| Crystal | Symmetry | Case | Functional | Remark | Electron work function [eV] |
|---|---|---|---|---|---|
| CaAg3Ga3 | P21/m | (010) surface, 8.7 Å film | HSE12s | - | 3.8 |
| tetragonal Ti₄NbGa₃(100) slab | No. 139 | 4.4 Å slab | DFT-r2SCAN | - | 4.2 |
| BaYb2NiO5 | Immm | (100) surface, 3.7 Å film | DFT-r2SCAN | doubtful: the cell isn't fully relaxed | 4.0 |
| LaTa2Fe3 | P4/mmm | (110) surface, 6.4 Å film | DFT-r2SCAN | - | 3.6 |
| rhombohedral Ta₆Ru₇(10-11) slab | No. 166 | 4.4 Å slab | DFT-r2SCAN | - | 4.2 |
| rhombohedral Sc₂SiSe(11-20) slab | No. 166 | 11.3 Å slab | HSE12s | - | 4.1 |
| Y2GaSi2 | Immm | (100) surface, 6.0 Å film | DFT-HSE06 | - | 3.5 |
| MoSi₂ | - | (101)-oriented film, thickness ≈ 12 Å, Al substituted for the outermost Si | DFT-r2SCAN | - | 4.4 |
| monoclinic Li₂PtO₃(010) slab | No. 12 | 4.5 Å slab | DFT-r2SCAN | - | 5.0 |
| W5Mo3 | P4/mmm | (110) surface, 4.4 Å film | HSE12s | - | 4.6 |
| BaPd4Ge4 | I4/m | (001) surface, 7.2 Å film | DFT-r2SCAN | - | 4.1 |
| cubic Nb₃Al₂C(001) slab | No. 213 | 5.3 Å slab | DFT-r2SCAN | - | 3.8 |